According to LAK on r2SCAN geometries, an O atom (neighbours Ga at 1.81 Å (which has 4 O), Ga at 1.89 Å (4 O), In at 2.19 Å (6 O); 2.63 Å from the defect) at an O vacancy (charge +1; the missing O was bonded to 2 Ga and 1 Zn; nearest metals Ga at 1.8 Å, Ga at 1.8 Å, Zn at 2.2 Å, Ga at 3.2 Å and In at 3.4 Å) in low-density a-InGaZnO₄ (ρ = 5.24 g/cm³) (remark: not checked against measurements; a learned potential made the glass; this form is never the stable one in HSE06) has a contact hyperfine parameter for O-17 of -51.8 MHz, a smallest-magnitude principal value of the ¹⁷O hyperfine tensor of -41.4 MHz, a principal ¹⁷O HFCC (middle in magnitude) of -42.0 MHz and a principal ¹⁷O hyperfine coupling constant of largest magnitude of -72.1 MHz.